Computed values

Task: estimate the PBE result for AgCuAl2 (P2/m) (+2.4% biaxial strain in the (001) plane, other dimensions held).
Answer: theoretical E_gap 0.00 eV

Q: What does HSE06 give for Ba2CaTi3O9 (Cmmm, orthorhombic)?
A: The theoretical E_gap is 3.29 eV.